Simulation summary

formula  space group  system  functional  remark  ΔEf [eV/atom]  expt.
RhCu  Pm-3m  -  PET-OMat-S (machine-learned potential)  -  0.2  -
BaCdMnO4  Fmm2  -  GGA-PBEsol  doubtful: it relaxed to a cell whose proportions differ from the given one's by over 8%  -1.8  -
ordered Sn0.5Ge0.5Sb2Se4  -  2D sheet  HSE  doubtful: it includes the strain energy of another functional's geometry  -0.2  -
K3Au2Br5  I4/mmm  -  MS0  doubtful: it includes the strain energy of another functional's geometry  -1.0  -
ordered BiSe0.2S0.8  Immm  -  DFT-LDA  doubtful: it includes the strain energy of another functional's geometry  -0.2  -
C10H8Br2Cl2P2Pt  P-1  -  r²SCAN+D3(BJ)  -  -0.1  -
In6Al2O  Fm-3m  -  GGA-PBEsol  -  0.0  -
Eu2Pt6Si  C2/m  -  GGA-PBEsol  -  -0.9  -
hexagonal SrNiO3  P63/mmc  -  DFT-LDA  doubtful: it includes the strain energy of another functional's geometry  -2.0  -
Ta2NbW2V4  C2/m  -  GGA-PBEsol  -  0.0  -
TaAu  P4/mmm  -  r²SCAN+rVV10  -  -0.1  -
PtPdNiSi3  Pm  -  HSE  doubtful: it includes the strain energy of another functional's geometry  -0.6  -
Fe5Ni3  I4/mmm  -  BLYP  doubtful: it includes the strain energy of another functional's geometry  0.1  -
AuCd2InSe4  I-42m  -  HSE  -  -0.6  -
Ru3Ir  Immm  -  MACE-MPA-0 (machine-learned potential)  -  0.5  -
Cs2KHTe2O8  C2/m  -  MACE-MPA-0 (machine-learned potential)  -  -1.4  -
C15 ZrFe2  Fd-3m  -  r²SCAN  -  -0.2  formation enthalpy -75 kJ/mol
Co3AgCu4  P2/m  -  PET-OMat-S (machine-learned potential)  -  0.2  -
NbZr3Se6Te2  P3m1  -  PET-OMAD-S (machine-learned potential)  doubtful: it includes the strain energy of another functional's geometry  -1.0  -
CaO4  C2/c  -  GGA-PBEsol  -  -1.1  -
ordered Ba0.25Sr0.5Ca0.25Te  P2/m  -  MACE-MPA-0 (machine-learned potential)  -  -1.7  -
Zn5Ir6Al  Immm  -  PET-OMat-S (machine-learned potential)  -  -0.3  -
CsBiF4  C2  -  r²SCAN  -  -2.7  -
Sc2MnNi2  Immm  -  GGA-PBEsol  not the ground state  -0.3  -